Simulation summary

Zr2RhLiS6 in R-3, temperature: 800
functional: PET-MAD, by classical dynamics at 300 K
linear thermal expansion at 300 K in dynamics under a universal potential: 20.1 10⁻⁶/K

NaB3CN2 in Pm, spin-restricted
functional: r²SCAN
formation energy: -0.86 eV per atom

B20 SnRh
functional: the RPA on formation and cohesion (on PBEsol's orbitals)
cohesive energy by the RPA: 4.78 eV per atom

CoLi3H6 in R-3, spin-restricted
functional: r²SCAN
volume: 7.5 Å³ per atom